2H-tin(IV) sulfide, atomically thin sheet, 3 layers; PBEsol+D3; CBM depth below vacuum 5.17 eV [experiment: SnS2 (P-3m1): electron affinity = 4.2 eV]
YScInN3 in Imm2, (010) surface, 9.5 Å film; rVV10; CBM depth below vacuum 2.86 eV
rhombohedral lanthanum oxide fluoride (0001) surface, 20.1 Å film; PW91; CBM depth below vacuum 1.56 eV
alpha-PbO2-type stannic oxide (001) surface in Pbcn, orthorhombic, 13.1 Å film; GGA-PBE; CBM depth below vacuum 6.56 eV [experiment: SnO2 (P42/mnm): electron affinity = 4.8 eV]